r2SCAN gives hexagonal As₂BNi₆ [P6̄2m] a formation energy per atom of -0.27 eV per atom. PBE gives tetragonal CuTiW₂ [P4/nmm] a formation energy per atom of -0.11 eV per atom. PBE predicts that orthorhombic B₈Rh₂Ta₉ [Immm] has a formation energy per atom of -0.72 eV per atom. r²SCAN+rVV10 predicts that tetragonal Br₂Cs₂ORb₂ [I4/mmm] has a formation energy per atom of -1.67 eV per atom. r2SCAN gives monoclinic Ge₂Ir₂Np [C2/m] a formation energy per atom of -0.54 eV per atom. r²SCAN+U predicts that Ca3Co5O10 [P1] has a formation energy per atom of -1.89 eV per atom. r2SCAN predicts that tetragonal KLa₂MnS₅ [I4/mcm] has a formation energy per atom of -1.87 eV per atom. r²SCAN+rVV10 gives KOsO3 [R-3] a formation energy per atom of -1.43 eV per atom. r2SCAN gives monoclinic FeNa₂O₃ [C2/c] a formation energy per atom of -1.67 eV per atom. PBE predicts that double perovskite La₂NiO₆Ti has a formation energy per atom of -2.83 eV per atom. r2SCAN gives rhombohedral Ba₂O₉SrY₄ [R3c] a formation energy per atom of -3.50 eV per atom. r2SCAN gives tetragonal Ge₂PdSnSr [I4mm] a formation energy per atom of -0.54 eV per atom. r2SCAN predicts that YIr3B [Pm-3m] has a formation energy per atom of -0.69 eV per atom. r2SCAN gives CdB2O4 [Ama2] a formation energy per atom of -2.23 eV per atom. HSE06 predicts that monoclinic Lu₂NaNbO₆ [P2₁] has a formation energy per atom of -3.13 eV per atom. r2SCAN gives BOF [Pmn21] a formation energy per atom of -2.72 eV per atom. In the lab, B3O3F3 (phase not stated) shows a formation enthalpy of -2454 kJ/mol (298.15 K, solution calorimetry). r²SCAN+rVV10 predicts that BiZnO2I [P4mm] has a formation energy per atom of -1.25 eV per atom. r²SCAN+rVV10 gives ThTiF8 [P4/nbm] a formation energy per atom of -3.98 eV per atom. r2SCAN predicts that Fe13Pt3 [Pm-3m] has a formation energy per atom of -0.16 eV per atom. r2SCAN predicts that monoclinic N₄OSn₂Zn₃ [Cc] has a formation energy per atom of -0.37 eV per atom. PBEsol predicts that ThCr2Si2-type Co₂Si₂Sr has a formation energy per atom of -0.58 eV per atom. r²SCAN+U gives orthorhombic Co₂Mn₃O₈ [Pmn2₁] a formation energy per atom of -1.72 eV per atom. r²SCAN+U predicts that monoclinic CoF₄Mn [Cm] has a formation energy per atom of -2.62 eV per atom. r2SCAN predicts that NbVCN [P-3m1] has a formation energy per atom of -0.89 eV per atom.